Calculated properties

With r2SCAN, we obtain for CaMgAuAl (Cmc21, orthorhombic) an imaginary part of the dielectric constant due to interband transitions at 0.5 eV of 52, an imaginary part of the dielectric constant due to interband transitions at 0.75 eV of 42, an imaginary part of the dielectric constant due to interband transitions at 1 eV of 32, an imaginary part of the dielectric constant due to interband transitions at 1.25 eV of 23, an imaginary part of the dielectric constant due to interband transitions at 1.5 eV of 16 and an imaginary part of the dielectric constant due to interband transitions at 2 eV of 16.

With r2SCAN, we obtain for Ta4WMn5 (P4/mmm, tetragonal) a W–Mn nearest-neighbor distance of 2.59 Å and a Ta–Mn nearest-neighbor distance of 2.61 Å.

With r2SCAN, we obtain for LaAu3F12 (R-3c, rhombohedral) a conduction-band density-of-states effective mass of 16 m₀, a CB effective density of states at 300 K of 1.6e+21 per cm³, an E_CB2 − E_CB1 of 0.00 eV, a hole effective mass of 14 m₀, a hole density-of-states effective mass of 14 m₀ and an effective DOS Nv (T = 300 K) of 1.3e+21 per cm³.

Calculations on TmNiIn (P-62m, hexagonal) with r2SCAN yield an unscreened intraband plasma energy of 3.95 eV, a lowest unscreened intraband plasma energy over electric-field directions of 3.16 eV, a lowest plasmon energy ħω_pl of 14.08 eV, a solar absorptance αs (opaque) of 43 %, a T_lum (film thickness 10 nm) of 24 % and a width of the energy range where the principal components of Re ε differ in sign of 0.00 eV.